DFT results

At the r2SCAN with spin-orbit coupling level, GeSbI2 (space group P3m1) shows a r²SCAN spin-splitting energy ΔE at the VBM of 64 meV, a r²SCAN spin-splitting energy ΔE at the CBM of 10 meV and a valley splitting at the valence band maximum (r2SCAN) of 0.000 meV.
At the r2SCAN with spin-orbit coupling level, BiCaNa (space group F-43m) shows a r²SCAN spin-splitting energy ΔE at the VBM of 0.000 meV, a r²SCAN spin-splitting energy ΔE at the CBM of 0.000 meV, a Rashba parameter at the conduction band minimum (r2SCAN) of 0.00 eV Å and a valley splitting at the valence band maximum (r2SCAN) of 0.000 meV.
At the r2SCAN with spin-orbit coupling level, AuKH2 (space group I4/mcm) shows a r²SCAN spin-splitting energy ΔE at the VBM of 0.000 meV, a valence-band-edge Rashba constant calculated with r²SCAN of 0.00 eV Å, a r²SCAN spin-splitting energy ΔE at the CBM of 0.000 meV, a Rashba parameter at the conduction band minimum (r2SCAN) of 0.00 eV Å and a valley splitting at the valence band maximum (r2SCAN) of 0.000 meV.
At the r2SCAN with spin-orbit coupling level, ordered Rb0.5Na2.5As (space group P-3m1) shows a r²SCAN spin-splitting energy ΔE at the VBM of 0.000 meV, a valence-band-edge Rashba constant calculated with r²SCAN of 0.00 eV Å, a r²SCAN spin-splitting energy ΔE at the CBM of 0.000 meV, a Rashba parameter at the conduction band minimum (r2SCAN) of 0.00 eV Å and a valley splitting at the valence band maximum (r2SCAN) of 0.000 meV.
At the r2SCAN with spin-orbit coupling level, Pd2IBr3 (space group Cc) shows a r²SCAN spin-splitting energy ΔE at the VBM of 12 meV, a valence-band-edge Rashba constant calculated with r²SCAN of 0.12 eV Å, a r2SCAN share of the spin texture along one axis near the VBM of 62 %, an overall uniaxial spin fraction at the valence band maximum in r²SCAN of 51 % and a r²SCAN spin-splitting energy ΔE at the CBM of 38 meV.
According to r2SCAN with spin-orbit coupling, TlSbF6 (space group R-3) has a r²SCAN spin-splitting energy ΔE at the VBM of 0.000 meV, a valence-band-edge Rashba constant calculated with r²SCAN of 0.00 eV Å, a r²SCAN spin-splitting energy ΔE at the CBM of 0.000 meV, a Rashba parameter at the conduction band minimum (r2SCAN) of 0.00 eV Å and a valley splitting at the valence band maximum (r2SCAN) of 0.000 meV.
According to r2SCAN with spin-orbit coupling, ThI2Br2 (space group Imma) has a r²SCAN spin-splitting energy ΔE at the VBM of 0.000 meV, a valence-band-edge Rashba constant calculated with r²SCAN of 0.00 eV Å, a r²SCAN spin-splitting energy ΔE at the CBM of 0.000 meV, a Rashba parameter at the conduction band minimum (r2SCAN) of 0.00 eV Å and a valley splitting at the valence band maximum (r2SCAN) of 0.000 meV.
At the r2SCAN with spin-orbit coupling level, SrI2 (space group Pbcn) shows a r²SCAN spin-splitting energy ΔE at the VBM of 0.000 meV, a valence-band-edge Rashba constant calculated with r²SCAN of 0.00 eV Å, a r²SCAN spin-splitting energy ΔE at the CBM of 0.000 meV, a Rashba parameter at the conduction band minimum (r2SCAN) of 0.00 eV Å and a valley splitting at the valence band maximum (r2SCAN) of 0.000 meV.
At the r2SCAN with spin-orbit coupling level, BiTeI (space group P3m1) shows a r²SCAN spin-splitting energy ΔE at the VBM of 211 meV, a valence-band-edge Rashba constant calculated with r²SCAN of 2.19 eV Å, a r2SCAN share of the spin texture along one axis near the VBM of 50 %, an overall uniaxial spin fraction at the valence band maximum in r²SCAN of 50 % and a r²SCAN spin-splitting energy ΔE at the CBM of 281 meV.
At the r2SCAN with spin-orbit coupling level, Li3SbTe3 (space group P31m) shows a r²SCAN spin-splitting energy ΔE at the VBM of 38 meV, a valence-band-edge Rashba constant calculated with r²SCAN of 0.74 eV Å, a r²SCAN spin-splitting energy ΔE at the CBM of 1 meV, a Rashba parameter at the conduction band minimum (r2SCAN) of 0.06 eV Å and a valley splitting at the valence band maximum (r2SCAN) of 0.000 meV.
At the r2SCAN with spin-orbit coupling level, SnRa5SbI3 (space group Cm) shows a r²SCAN spin-splitting energy ΔE at the VBM of 1 meV, a r²SCAN spin-splitting energy ΔE at the CBM of 0.000 meV, a Rashba parameter at the conduction band minimum (r2SCAN) of 0.02 eV Å and a valley splitting at the valence band maximum (r2SCAN) of 0.000 meV.
According to r2SCAN with spin-orbit coupling, Zr2I3Br (space group Cm) has a r²SCAN spin-splitting energy ΔE at the VBM of 10 meV, a r²SCAN spin-splitting energy ΔE at the CBM of 2 meV and a valley splitting at the valence band maximum (r2SCAN) of 10 meV.
At the r2SCAN with spin-orbit coupling level, SnMgCs2 (space group Cmcm) shows a r²SCAN spin-splitting energy ΔE at the VBM of 0.000 meV, a valence-band-edge Rashba constant calculated with r²SCAN of 0.00 eV Å, a r²SCAN spin-splitting energy ΔE at the CBM of 0.000 meV, a Rashba parameter at the conduction band minimum (r2SCAN) of 0.00 eV Å and a valley splitting at the valence band maximum (r2SCAN) of 0.000 meV.
At the r2SCAN with spin-orbit coupling level, ordered Cs0.5Li0.5AuTe (space group Cccm) shows a r²SCAN spin-splitting energy ΔE at the VBM of 0.000 meV, a valence-band-edge Rashba constant calculated with r²SCAN of 0.00 eV Å, a r²SCAN spin-splitting energy ΔE at the CBM of 0.000 meV, a Rashba parameter at the conduction band minimum (r2SCAN) of 0.00 eV Å and a valley splitting at the valence band maximum (r2SCAN) of 0.000 meV.
According to r2SCAN with spin-orbit coupling, SnAuRb2 (space group P-4m2) has a r²SCAN spin-splitting energy ΔE at the VBM of 0.000 meV, a valence-band-edge Rashba constant calculated with r²SCAN of 0.00 eV Å, a r²SCAN spin-splitting energy ΔE at the CBM of 8 meV, a Rashba parameter at the conduction band minimum (r2SCAN) of 0.28 eV Å and a single-axis share of the spin texture at the conduction band minimum in r²SCAN of 50 %.
At the r2SCAN with spin-orbit coupling level, SbTeI (space group C2/m) shows a r²SCAN spin-splitting energy ΔE at the VBM of 0.000 meV, a valence-band-edge Rashba constant calculated with r²SCAN of 0.00 eV Å, a r²SCAN spin-splitting energy ΔE at the CBM of 0.000 meV, a Rashba parameter at the conduction band minimum (r2SCAN) of 0.00 eV Å and a valley splitting at the valence band maximum (r2SCAN) of 0.000 meV.
At the r2SCAN with spin-orbit coupling level, Li2LuYTe4 (space group P-3m1) shows a r²SCAN spin-splitting energy ΔE at the VBM of 0.000 meV, a valence-band-edge Rashba constant calculated with r²SCAN of 0.00 eV Å, a r²SCAN spin-splitting energy ΔE at the CBM of 0.000 meV, a Rashba parameter at the conduction band minimum (r2SCAN) of 0.00 eV Å and a valley splitting at the valence band maximum (r2SCAN) of 0.000 meV.
According to r2SCAN with spin-orbit coupling, HfIn2Cl6 (space group Fm-3m) has a r²SCAN spin-splitting energy ΔE at the VBM of 0.000 meV, a valence-band-edge Rashba constant calculated with r²SCAN of 0.00 eV Å, a conduction-band split-off energy (r2SCAN) of 0.250 eV, a r²SCAN spin-splitting energy ΔE at the CBM of 0.000 meV and a Rashba parameter at the conduction band minimum (r2SCAN) of 0.00 eV Å.
According to r2SCAN with spin-orbit coupling, Ba2Lu2S5 (space group Amm2) has a r²SCAN spin-splitting energy ΔE at the VBM of 2 meV, a valence-band-edge Rashba constant calculated with r²SCAN of 0.13 eV Å, a r2SCAN share of the spin texture along one axis near the VBM of 100 %, an overall uniaxial spin fraction at the valence band maximum in r²SCAN of 100 % and a r²SCAN spin-splitting energy ΔE at the CBM of 0.000 meV.
At the r2SCAN with spin-orbit coupling level, Bi2LaNa3 (space group P-3m1) shows a r²SCAN spin-splitting energy ΔE at the VBM of 0.000 meV, a valence-band-edge Rashba constant calculated with r²SCAN of 0.00 eV Å, a r²SCAN spin-splitting energy ΔE at the CBM of 0.000 meV, a Rashba parameter at the conduction band minimum (r2SCAN) of 0.00 eV Å and a valley splitting at the valence band maximum (r2SCAN) of 0.000 meV.
According to r2SCAN with spin-orbit coupling, Na5Tl2Cl7 (space group Cmmm) has a r²SCAN spin-splitting energy ΔE at the VBM of 0.000 meV, a valence-band-edge Rashba constant calculated with r²SCAN of 0.00 eV Å, a r²SCAN spin-splitting energy ΔE at the CBM of 0.000 meV, a Rashba parameter at the conduction band minimum (r2SCAN) of 0.00 eV Å and a valley splitting at the valence band maximum (r2SCAN) of 0.000 meV.
According to r2SCAN with spin-orbit coupling, Zr4I5Br3 (space group Pm) has a r²SCAN spin-splitting energy ΔE at the VBM of 19 meV, a r²SCAN spin-splitting energy ΔE at the CBM of 2 meV and a valley splitting at the valence band maximum (r2SCAN) of 19 meV.
At the r2SCAN with spin-orbit coupling level, Cs2Pt3S4 (space group P63/mmc) shows a r²SCAN spin-splitting energy ΔE at the VBM of 0.000 meV, a valence-band-edge Rashba constant calculated with r²SCAN of 0.00 eV Å, a r²SCAN spin-splitting energy ΔE at the CBM of 0.000 meV, a Rashba parameter at the conduction band minimum (r2SCAN) of 0.00 eV Å and a valley splitting at the valence band maximum (r2SCAN) of 0.000 meV.
At the r2SCAN with spin-orbit coupling level, BiAg2SbSe4 (space group Imma) shows a r²SCAN spin-splitting energy ΔE at the VBM of 0.000 meV, a valence-band-edge Rashba constant calculated with r²SCAN of 0.00 eV Å, a r²SCAN spin-splitting energy ΔE at the CBM of 0.000 meV, a Rashba parameter at the conduction band minimum (r2SCAN) of 0.00 eV Å and a valley splitting at the valence band maximum (r2SCAN) of 0.000 meV.
According to r2SCAN with spin-orbit coupling, BiAc2O3Br3 (space group C2/m) has a r²SCAN spin-splitting energy ΔE at the VBM of 0.000 meV, a valence-band-edge Rashba constant calculated with r²SCAN of 0.00 eV Å, a r²SCAN spin-splitting energy ΔE at the CBM of 0.000 meV, a Rashba parameter at the conduction band minimum (r2SCAN) of 0.00 eV Å and a valley splitting at the valence band maximum (r2SCAN) of 0.000 meV.
According to r2SCAN with spin-orbit coupling, HP-Bi2O3 (space group P31c) has a r²SCAN spin-splitting energy ΔE at the VBM of 3 meV, a valence-band-edge Rashba constant calculated with r²SCAN of 0.06 eV Å, a r2SCAN share of the spin texture along one axis near the VBM of 50 %, an overall uniaxial spin fraction at the valence band maximum in r²SCAN of 50 % and a r²SCAN spin-splitting energy ΔE at the CBM of 7 meV.
According to r2SCAN with spin-orbit coupling, ThRaBr6 (space group C2/m) has a r²SCAN spin-splitting energy ΔE at the VBM of 0.000 meV, a valence-band-edge Rashba constant calculated with r²SCAN of 0.00 eV Å, a r²SCAN spin-splitting energy ΔE at the CBM of 0.000 meV, a Rashba parameter at the conduction band minimum (r2SCAN) of 0.00 eV Å and a valley splitting at the valence band maximum (r2SCAN) of 0.000 meV.
At the r2SCAN with spin-orbit coupling level, NaCaSb (space group F-43m) shows a r²SCAN spin-splitting energy ΔE at the VBM of 0.000 meV, a r²SCAN spin-splitting energy ΔE at the CBM of 0.000 meV, a Rashba parameter at the conduction band minimum (r2SCAN) of 0.00 eV Å and a valley splitting at the valence band maximum (r2SCAN) of 0.000 meV.
At the r2SCAN with spin-orbit coupling level, Rb2PoI6 (space group I4/m) shows a r²SCAN spin-splitting energy ΔE at the VBM of 0.000 meV, a valence-band-edge Rashba constant calculated with r²SCAN of 0.00 eV Å, a r²SCAN spin-splitting energy ΔE at the CBM of 0.000 meV, a Rashba parameter at the conduction band minimum (r2SCAN) of 0.00 eV Å and a valley splitting at the valence band maximum (r2SCAN) of 0.000 meV.
At the r2SCAN with spin-orbit coupling level, ThCa2I6 (space group P3m1) shows a r²SCAN spin-splitting energy ΔE at the VBM of 32 meV, a r²SCAN spin-splitting energy ΔE at the CBM of 0.000 meV, a Rashba parameter at the conduction band minimum (r2SCAN) of 0.00 eV Å and a valley splitting at the valence band maximum (r2SCAN) of 32 meV.
At the r2SCAN with spin-orbit coupling level, WRaO4 (space group I41/a) shows a r²SCAN spin-splitting energy ΔE at the VBM of 0.000 meV, a valence-band-edge Rashba constant calculated with r²SCAN of 0.00 eV Å, a r²SCAN spin-splitting energy ΔE at the CBM of 0.000 meV, a Rashba parameter at the conduction band minimum (r2SCAN) of 0.00 eV Å and a valley splitting at the valence band maximum (r2SCAN) of 0.000 meV.
At the r2SCAN with spin-orbit coupling level, LiCuThSe3 (space group Cmcm) shows a r²SCAN spin-splitting energy ΔE at the VBM of 0.000 meV, a valence-band-edge Rashba constant calculated with r²SCAN of 0.00 eV Å, a r²SCAN spin-splitting energy ΔE at the CBM of 0.000 meV, a Rashba parameter at the conduction band minimum (r2SCAN) of 0.00 eV Å and a valley splitting at the valence band maximum (r2SCAN) of 0.000 meV.